First-principles data

Task: estimate the r²SCAN+U result for bismuth copper oxide (BiCuO2) (R-3m, #166).
Answer: atomic volume 17.2 Å3/atom

Q: What does HSE06 hybrid DFT give for LaAlSiO (P4/nmm, #129)?
A: The atomic volume is 19.3 Å3/atom.

Q: What does HSE06+D3 give for BaTe3O8 (P4_2/m, #84)?
A: The calculated band gap is 3.84 eV.

Task: estimate the r2SCAN meta-GGA result for the Mg-Zr-Ag-In compound Mg5ZrAg4In2 (P4/mmm, #123).
Answer: atomic volume 19.3 Å3/atom

Task: estimate the r2SCAN meta-GGA result for MgIn3N4 (P-43m).
Answer: modulus of elasticity in shear 39 GPa and modulus of elasticity in tension 106 GPa

Q: What does r²SCAN+rVV10 give for BeAl5C2N3 (R3m, #160)?
A: The atomic volume is 10.2 Å3/atom.

Q: What does HSE06+D3 give for mercury indium sulfide (HgIn2S4) (R-3m, #166)?
A: The formation energy is -0.50 eV/atom.

Q: What does the Wannier-Mott model (on r²SCAN's masses and permittivity) give for gallium aluminum phosphide (GaAlP2) (Pmc2_1, #26) (remark: by the Wannier-Mott model)?
A: The calculated electron–hole binding energy counted in the optical gap E_opt is 0.03 eV.

Task: estimate the r²SCAN+U result for CuNb2O6 (I222).
Answer: magnetization M 0.00 μB per atom

Task: estimate the G₀W₀@HSE06 with spin-orbit coupling result for scandium telluride (Sc2Te3) (C2/m, #12) (start: HSE06).
Answer: classification margin from one-shot GW 0.69 eV and signed inversion gap at the G0W0 level (negative when bands are inverted) 0.69 eV

Q: What does Ziman's formula (on r²SCAN's electron-phonon coupling, with PBEsol's spin-orbit correction) give for alpha-Ta2C (spin-orbit: if heavy)?
A: The (1/ρ)(dρ/dT) of the phonon-limited resistivity at 300 K in r2SCAN with any SOC correction is 0.412 % per K.

Q: What does r²SCAN+rVV10 give for Li7MgCu4Ge3Si (P-42m)?
A: The theoretical density is 4.59 g/cc, the ΔE vs. competing phases is 12 meV atom⁻¹, the cohesive energy (E_coh) is 3.22 eV/atom and the total DOS at the Fermi energy is 0.22 per eV per atom.